Calculated properties

bare Ru(0001) versus methylated amorphous SiO2 (a model of SiOCH), with 2.8 Si-CH3 and 1.4 OH per nm², initial uptake of tricarbonyl(trimethylenemethane)ruthenium after the inhibitor benzotriazole (100 Pa; a layer with a one-molecule gap in each cell wherever it stays), precursor at 10 Pa
functional: transition-state theory on optB88-vdW//r²SCAN+rVV10 (no better than guessing on published processes)
remark: r2SCAN+rVV10 missed its lab check on sticking probabilities; first steps on ideal surfaces, not a film's selectivity; one patch of a glass that a learned potential made; the slab may have a lower form; this approach missed its lab check on selectivity; uptake on Ru(0001) may be too high; uptake on SiOCH may be too low
log10 of the relative uptake rate on Ru(0001) versus SiOCH at 150 °C: 8.2